First-principles data

* YAl3N4 (Cm), magnesium incorporated on the aluminum sublattice (Mg_Al), ordered alloy, lattice site 2a, coordination shell N ×4 at avg. 1.95 Å, best-case growth for forming this defect, Δμ(Mg) = -0.85 eV, Δμ(Al) = -2.23 eV w.r.t. the pure elements: r2SCAN with HSE06 band edges (remark: the host itself is unstable; the chemical potentials are unsure; not checked against measurements) formation energy at the VBM for charge state +1 0.20 eV, formation energy at the VBM for charge state -1 1.99 eV, defect formation energy with EF halfway between the VBM and CBM 0.13 eV
* zircon (ZrSiO4), arsenic incorporated on the oxygen sublattice (As_O), μi = μi(pure element) for every species: HSE06 hybrid DFT (remark: an unsure finite-size correction; not checked against measurements) formation energy at the VBM for charge state +5 -4.50 eV
* ZB indium arsenide, iodine incorporated on the arsenic sublattice (I_As), dopant-favourable growth limit, (Δμ_I, Δμ_As) = (-1.06, -0.72) eV with respect to the elements: r2SCAN+rVV10 with HSE06 band edges + a hydrogenic model with r2SCAN's band mass (remark: not converged with the cell's size; not checked against measurements) formation energy at the VBM for charge state +1 0.40 eV, formation energy at the VBM for charge state 0 0.82 eV
* HfO2 (Pca21), Pd on Hf's site, in the growth that favours it most, with chemical potentials relative to the elements of -0.08 eV for Pd and -9.15 eV for Hf: r2SCAN with HSE06 band edges (remark: not checked against measurements) formation energy at the VBM for charge state -4 15.29 eV, defect formation energy with EF halfway between the VBM and CBM 1.03 eV
* 1T-hafnium disulfide (P-3m1), chlorine interstitial (Cl_i), at the chemical-potential limit giving the lowest formation energy, Δμ(Cl) = -1.43 eV (elemental reference): r2SCAN+rVV10 with HSE06 band edges (remark: a lower state may be missing; not converged with the cell's size; not checked against measurements) formation energy at the VBM for charge state -1 3.85 eV
* Al7BN8 (Cm), chlorine interstitial (Cl_i), atomically ordered alloy, growth limit most favourable to defect formation, chlorine chemical potential of -1.63 eV measured from the element: r2SCAN with HSE06 band edges (remark: a lower state may be missing; the host itself is unstable; the chemical potentials are unsure; not checked against measurements) formation energy at the VBM for charge state -1 8.03 eV
* 2H-molybdenum disulfide, platinum interstitial (Pt_i), at the chemical-potential limit giving the lowest formation energy, Δμ(Pt) = -0.09 eV (elemental reference): r2SCAN+rVV10 with HSE06 band edges (remark: a lower state may be missing; not checked against measurements) formation energy at the VBM for charge state 0 1.83 eV, defect formation energy with EF halfway between the VBM and CBM 1.83 eV
* 2H-molybdenum diselenide, carbon incorporated on the selenium sublattice (C_Se), dopant-favourable growth limit, (Δμ_C, Δμ_Se) = (0, -0.95) eV with respect to the elements: r2SCAN+rVV10 with HSE06 band edges (remark: not checked against measurements) formation energy at the VBM for charge state 0 2.42 eV, formation energy at the VBM for charge state -1 3.24 eV, defect formation energy with EF halfway between the VBM and CBM 2.42 eV
* cubic strontium titanate (Pm-3m), ruthenium incorporated on the strontium sublattice (Ru_Sr), dopant-favourable growth limit, (Δμ_Ru, Δμ_Sr) = (0, -5.46) eV with respect to the elements: r2SCAN with HSE06 band edges (remark: not checked against measurements) formation energy at the VBM for charge state -2 8.49 eV, defect formation energy with EF halfway between the VBM and CBM 1.38 eV
* cadmoselite (cadmium selenide), zinc interstitial (Zn_i), at the chemical-potential limit giving the lowest formation energy, Δμ(Zn) = -0.2 eV (elemental reference): r2SCAN+rVV10 with HSE06 band edges + a hydrogenic model with r2SCAN's band mass (remark: a lower state may be missing; not checked against measurements) formation energy at the VBM for charge state +1 0.46 eV
* zinc-blende GeSi (F-43m), interstitial O, in the growth that favours it most, with chemical potentials relative to the elements of -4.53 eV for O: r2SCAN with HSE06 band edges (remark: a lower state may be missing; not checked against measurements) formation energy at the VBM for charge state 0 2.55 eV, formation energy at the VBM for charge state -2 5.70 eV, defect formation energy with EF halfway between the VBM and CBM 2.55 eV
* FeSi-type ruthenium monosilicide (P213), arsenic interstitial (As_i), at the chemical-potential limit giving the lowest formation energy, Δμ(As) = -0.25 eV (elemental reference): r2SCAN with HSE06 band edges + a hydrogenic model with r2SCAN's band mass (remark: an unsure finite-size correction; a lower state may be missing; not checked against measurements) formation energy at the VBM for charge state 0 7.23 eV
* 3C-silicon carbide (F-43m), calcium incorporated on the carbon sublattice (Ca_C), dopant-favourable growth limit, (Δμ_Ca, Δμ_C) = (-0.63, -0.03) eV with respect to the elements: r2SCAN with HSE06 band edges (remark: not converged with the cell's size; not checked against measurements) formation energy at the VBM for charge state +2 7.07 eV, formation energy at the VBM for charge state +1 8.63 eV, formation energy at the VBM for charge state 0 10.80 eV, defect formation energy with EF halfway between the VBM and CBM 9.30 eV
* zinc blende gallium arsenide, bismuth incorporated on the arsenic sublattice (Bi_As), dopant-favourable growth limit, (Δμ_Bi, Δμ_As) = (0, -0.85) eV with respect to the elements: r2SCAN with HSE06 band edges (remark: not checked against measurements) formation energy at the VBM for charge state 0 0.50 eV, defect formation energy with EF halfway between the VBM and CBM 0.50 eV
* zinc-blende AlAs (F-43m), Co on Al's site, in the growth that favours it most, with chemical potentials relative to the elements of -0.17 eV for Co and -0.91 eV for Al: r2SCAN with HSE06 band edges (remark: not checked against measurements) formation energy at the VBM for charge state +2 1.71 eV, formation energy at the VBM for charge state 0 1.65 eV, formation energy at the VBM for charge state -1 2.27 eV, formation energy at the VBM for charge state -2 4.64 eV, defect formation energy with EF halfway between the VBM and CBM 1.23 eV
* rhombohedral BaTiO3 (R3m), As on O's site, with the pure elements as reservoirs: HSE06 hybrid DFT (remark: an unsure finite-size correction; not checked against measurements) formation energy at the VBM for charge state +5 -3.33 eV
* ZB indium phosphide, tellurium incorporated on the phosphorus sublattice (Te_P), dopant-favourable growth limit, (Δμ_Te, Δμ_P) = (-0.88, -0.71) eV with respect to the elements: r2SCAN+rVV10 with HSE06 band edges + a hydrogenic model with r2SCAN's band mass (remark: not checked against measurements) formation energy at the VBM for charge state 0 0.82 eV
* GeAsSe (Pnna), bromine incorporated on the selenium sublattice (Br_Se), at chemical potentials of 0 eV (Br) and 0 eV (Se) with respect to the elemental reference phases: r2SCAN+rVV10 with HSE06 band edges (remark: not checked against measurements) formation energy at the VBM for charge state +1 -0.57 eV, formation energy at the VBM for charge state 0 0.96 eV, formation energy at the VBM for charge state -1 2.46 eV, defect formation energy with EF halfway between the VBM and CBM 0.57 eV
* diamond-cubic Ge (Fd-3m), interstitial Cl, in the growth that favours it most, with chemical potentials relative to the elements of -1.37 eV for Cl: r2SCAN with HSE06 band edges (remark: an unsure finite-size correction; a lower state may be missing; not converged with the cell's size; not checked against measurements) formation energy at the VBM for charge state -1 4.77 eV
* ZnInGaO4 (R3m), Nb on Ga's site, in the growth that favours it most, with chemical potentials relative to the elements of -2.75 eV for Nb and -0.8 eV for Ga: r2SCAN with HSE06 band edges + a polaron self-interaction correction (remark: not checked against measurements) formation energy at the VBM for charge state +1 -1.53 eV
* tetragonal PbTiO3 (P4mm), interstitial Co, in the growth that favours it most, with chemical potentials relative to the elements of 0 eV for Co: r2SCAN with HSE06 band edges (remark: a lower state may be missing; the defect may not keep this charge in a larger cell; not checked against measurements) formation energy at the VBM for charge state +4 -2.27 eV
* GeSi3 (P-4m2), Ir on Ge's site, an ordered alloy, in the growth that favours it most, with chemical potentials relative to the elements of -1.78 eV for Ir and 0 eV for Ge: r2SCAN with HSE06 band edges (remark: not checked against measurements) formation energy at the VBM for charge state +1 1.66 eV, formation energy at the VBM for charge state 0 2.16 eV, formation energy at the VBM for charge state -1 3.00 eV, defect formation energy with EF halfway between the VBM and CBM 2.12 eV
* zinc-blende GaSb (F-43m), As on Sb's site, in the growth that favours it most, with chemical potentials relative to the elements of -0.46 eV for As and 0 eV for Sb: r2SCAN+rVV10 with HSE06 band edges (remark: an unsure finite-size correction; the defect may not keep this charge in a larger cell; not checked against measurements) formation energy at the VBM for charge state -1 1.71 eV
* HfZrO4 (P-1), interstitial B, an ordered alloy, in the growth that favours it most, with chemical potentials relative to the elements of -0.18 eV for B: r2SCAN with HSE06 band edges (remark: a lower state may be missing; not checked against measurements) formation energy at the VBM for charge state +3 -8.02 eV, formation energy at the VBM for charge state +2 -4.00 eV, formation energy at the VBM for charge state +1 -0.50 eV, formation energy at the VBM for charge state 0 4.15 eV, formation energy at the VBM for charge state -1 8.90 eV, defect formation energy with EF halfway between the VBM and CBM 0.05 eV